Simulation summary

When ScTlGeCl6 (space group No. 149) is calculated with r2SCAN+rVV10 shifted to the HSE06 gap, the refractive index at long wavelengths is 1.95, the electronic permittivity is 3.81, the refractive index at 589 nm is 2.02, the birefringence at long wavelengths is 0.051, the birefringence at 589 nm is 0.067 and the Abbe number is 19.
We ran r2SCAN+U shifted to the HSE06 gap on Ti7Cl16 (space group No. 14) and found that its refractive index at long wavelengths is 2.08, its electronic permittivity is 4.32, its refractive index at 589 nm is 1.68, its birefringence at long wavelengths is 0.409, its birefringence at 589 nm is 0.851 and its onset of direct absorption at 1 per μm is 1.28 eV.
When Zn3TeO6 (space group No. 15) is calculated with r2SCAN shifted to the HSE06 gap, the refractive index at long wavelengths is 1.91, the electronic permittivity is 3.65, the refractive index at 589 nm is 1.95, the birefringence at long wavelengths is 0.035, the birefringence at 589 nm is 0.033 and the Abbe number is 31.
When MgTe2O5 (space group No. 60) is calculated with r2SCAN shifted to the HSE06 gap, the refractive index at long wavelengths is 2.05, the electronic permittivity is 4.21, the refractive index at 589 nm is 2.12, the birefringence at long wavelengths is 0.073, the birefringence at 589 nm is 0.092 and the Abbe number is 20.
We ran r2SCAN shifted to the HSE06 gap on UNa3S4 (space group No. 13) and found that its refractive index at long wavelengths is 2.21, its electronic permittivity is 4.87, its refractive index at 589 nm is 2.35, its birefringence at long wavelengths is 0.138, its birefringence at 589 nm is 0.182 and its onset of direct absorption at 1 per μm is 3.02 eV.
We ran r2SCAN+U shifted to the HSE06 gap on LiUF4 (space group C2/c) and found that its refractive index at long wavelengths is 1.60, its electronic permittivity is 2.57, its refractive index at 589 nm is 1.63, its birefringence at long wavelengths is 0.051, its birefringence at 589 nm is 0.072 and its Abbe number is 20.
We ran r2SCAN shifted to the HSE06 gap on BaSc2Se4O12 (space group No. 2) and found that its refractive index at long wavelengths is 1.82, its electronic permittivity is 3.33, its refractive index at 589 nm is 1.86, its birefringence at long wavelengths is 0.119, its birefringence at 589 nm is 0.129 and its Abbe number is 38.
We ran r2SCAN+rVV10 shifted to the HSE06 gap on Ag2RbTeBr8 (space group No. 2) and found that its refractive index at long wavelengths is 3.58, its electronic permittivity is 12.8, its refractive index at 589 nm is 2.36, its birefringence at long wavelengths is 2.646, its birefringence at 589 nm is 0.846 and its onset of direct absorption at 1 per μm is 0.52 eV.
We ran r2SCAN+rVV10 shifted to the HSE06 gap on PtTi3S8 (space group R-3m) and found that its refractive index at long wavelengths is 3.85, its electronic permittivity is 14.8, its refractive index at 589 nm is 2.72, its birefringence at long wavelengths is 1.297, its birefringence at 589 nm is 0.393 and its onset of direct absorption at 1 per μm is 0.79 eV.
We ran r2SCAN+rVV10 shifted to the HSE06 gap on AlLaTe3 (space group No. 12) and found that its refractive index at long wavelengths is 2.95, its electronic permittivity is 8.72, its refractive index at 589 nm is 3.48, its birefringence at long wavelengths is 0.128, its birefringence at 589 nm is 0.184 and its onset of direct absorption at 1 per μm is 2.01 eV.
When Li4MnFe3O8 (space group C2/m) is calculated with r2SCAN+U shifted to the HSE06 gap, the refractive index at long wavelengths is 2.12, the electronic permittivity is 4.49, the refractive index at 589 nm is 2.28, the birefringence at long wavelengths is 0.278, the birefringence at 589 nm is 0.432 and the onset of direct absorption at 1 per μm is 2.33 eV.
We ran r2SCAN shifted to the HSE06 gap on PaNaP2 (space group No. 166) and found that its refractive index at long wavelengths is 3.20, its electronic permittivity is 10.2, its refractive index at 589 nm is 4.62, its birefringence at long wavelengths is 0.618, its birefringence at 589 nm is 1.073 and its onset of direct absorption at 1 per μm is 2.05 eV.